At the r2SCAN meta-GGA level, P bound to the Si vacancy in titanium disilicide in Fddd (P coordinated by 5 Ti and 9 Si) shows a closest P-Ti contact of 2.50 Å, a closest P-Si contact of 2.54 Å and a P–vacancy distance (vacancy on the nearest ideal Si site) of 0.03 Å.